Computed values

| compound | symmetry | case | method | remark | result |
|---|---|---|---|---|---|
| cubic AlP(110) surface | - | film thickness 5.8 Å | LDA | - | specific surface energy 1.15 J/m2 |
| 4H-Ge(0001) surface | No. 194 | slab thickness 13.4 Å, H-passivated | PBEsol | - | γ (relative to bulk and molecular H2) 0.194 J/m2 |
| NiPS3 | - | neutral V_P center in a sheet, 30-atom simulation cell, with respect to the elemental phases | r2SCAN | doubtful | formation energy E_f -0.68 eV |
| L21 TiAlRu2(110) surface | - | film thickness 8.5 Å | PBE | - | workfunction 4.58 eV |
| GeSiO4(001) surface | No. 14 | film thickness 4.7 Å | PBE | - | ionization potential (IP) 8.22 eV |
| YAlO3 | - | (11-20) film, about 8 Å thick (on the ordered crystal's own axes), with Se for the outermost O | PBEsol | - | nearest-neighbor distance averaged over all atoms 2.010 Å; z_max − z_min of the atomic positions 8.833 Å; nearest-neighbour distance from a substitution site to the rest of the slab 2.422 Å |
| TiSi4C5 | No. 160 | P_C center (site 2 of 5), 1 of 20 replaced | LDA | doubtful: it includes the strain energy of another functional's geometry | substitutional energy 1.30 eV |
| ZrPI | - | neutral V_Zr center in a sheet, supercell of 36 atoms | PBE0@PBE | doubtful | calculated largest E_g near the Fermi energy 1.367 eV |